Calculated properties

formula; space group; functional; remark; result
Mn2PtSe6; C2/m; r²SCAN+rVV10 shifted to the HSE06 gap; -; "refractive index at long wavelengths 4.33; electronic permittivity 18.8; refractive index at 589 nm 3.60; birefringence at long wavelengths 0.856; birefringence at 589 nm 0.729; onset of direct absorption at 1 per μm 0.73 eV"
Ag1 Mg3 Sc4; P4/mmm; r²SCAN; -; states at the Fermi level 0.75 per eV per atom
As1 Bi1 Sn2; R-3m; r²SCAN+rVV10; -; bulk modulus 62 GPa
O7 Pt2 Sc2; Fd-3m; r²SCAN; -; "shear modulus 116 GPa; Young's modulus 297 GPa; Poisson ratio 0.28; density 8.20 g/cm³; hydrostatic bulk modulus 226 GPa; universal anisotropy index 0.02"
C10H14N2O4S; P-1; r²SCAN+rVV10; -; "electrons per atom (filled shells, C 2p) 2.6; band centre from the valence band top (filled shells, C 2p) -4.86 eV; electrons per atom (filled shells, H 1s) 0.7; band centre from the valence band top (filled shells, H 1s) -4.87 eV; electrons per atom (filled shells, O 2p) 4.4; band centre from the valence band top (filled shells, O 2p) -3.84 eV"
Au1 O4 P1; I-4; r²SCAN shifted to the HSE06 gap; -; "refractive index at 589 nm (across c) 2.30; refractive index at 589 nm (along c) 1.83"
Pd6 Ta1 W1; Pmm2; r²SCAN; -; "interband ε2 (0.5 eV) 43; interband ε2 (0.75 eV) 30; interband ε2 (1 eV) 26; interband ε2 (1.25 eV) 28; interband ε2 (1.5 eV) 33; interband ε2 (2 eV) 29"
Hf2 Ni3 Zn2; R-3m; r²SCAN; -; net spin moment (with spin-orbit coupling) 0.38 μB per formula unit
Ga2 Nb2 V1; P4/mbm; r²SCAN; -; "reflectance (450 nm) 50 %; reflectance (550 nm) 50 %; reflectance (633 nm) 51 %; reflectance (650 nm) 52 %"
F6 K2 V1; C2/m; r²SCAN+U; -; Curie Weiss temperature 0.22 K
Sr6Pd3Au; P21/m; r²SCAN; -; "mean Bader charge (Sr) 1.16 e; mean Bader charge (Pd) -1.78 e; mean Bader charge (Au) -1.64 e"
Al1 Co1 Fe6; P4/mmm; r²SCAN; -; "quadrupole coupling size (Al) 0.177 MHz; highest NQR line (Al) 0.053 MHz"
CmTeF; P4/nmm; r²SCAN; -; "mean Bader charge (Cm) 1.89 e; mean Bader charge (Te) -1.04 e; mean Bader charge (F) -0.85 e"
Dy2SnS5; Pbam; HSE; 4f levels left out; computed band gap 1.0 eV
Cu1 S2 Y1; R-3m; r²SCAN+rVV10 shifted to the HSE06 gap; -; "onset of direct absorption at 1 per μm 3.63 eV; computed onset above band gap 0.67 eV; onset of direct absorption at 10 per μm 3.66 eV; direct absorption at 589 nm 0.00 per μm; efficiency of an ideal solar cell 0.5 μm thick by direct absorption 0.6 %"
Ga1 La2 Ni1; P2_1/m; r²SCAN; -; resistivity times mean free path along worst axis 32.5 ×10⁻¹⁶ Ω m²
Fr2Ti2O5; C2/m; r²SCAN+U; -; "field gradient Vzz (Fr) 20.9 ×10²¹ V/m²; field gradient's asymmetry (Fr) 0.82; field gradient Vzz (Ti) -1.92 ×10²¹ V/m²; field gradient's asymmetry (Ti) 0.84; quadrupole coupling size (Ti) 11.4 MHz; highest NQR line (Ti) 2.27 MHz"
Na1 Rb1 S1; P4/nmm; r²SCAN+rVV10; -; "electron density of states mass 0.30 m_e; effective density of conduction states at 300 K 4.2e+18 per cm³; distance to the next conduction band 0.96 eV; hole mass 2.3 m_e; hole density of states mass 3.9 m_e; effective density of valence states at 300 K 1.9e+20 per cm³"
Cu3 Ge4 La2 Ni1; P-4m2; r²SCAN; -; formation energy -0.6 eV per atom
BiInTa2O8; P-1; r²SCAN; -; "field gradient Vzz (Bi) -21.5 ×10²¹ V/m²; field gradient's asymmetry (Bi) 0.95; quadrupole coupling size (Bi) 219 MHz; highest NQR line (Bi) 33.8 MHz; field gradient Vzz (In) 6.13 ×10²¹ V/m²; field gradient's asymmetry (In) 0.95"
Pd4 Zn3 Zr2; C2/m; r²SCAN; -; "nearest neighbours (Zn–Zn) 2.50 Å; nearest neighbours (Pd–Zn) 2.73 Å; nearest neighbours (Zr–Pd) 2.78 Å"
Ba1 S1 Se1 Sr1; R3m; r²SCAN+rVV10; -; "hole mass (in the ab plane) 0.96 m_e; hole mass (along c) 0.95 m_e"
As1 K3 Se3; P2_13; r²SCAN+rVV10; -; "energy above hull 0.0 meV/atom; cohesive energy 3.06 eV/atom; density 3.19 g/cm³"
Al3 La2 Ni7; P2/m; r²SCAN; -; volume 15 Å³ per atom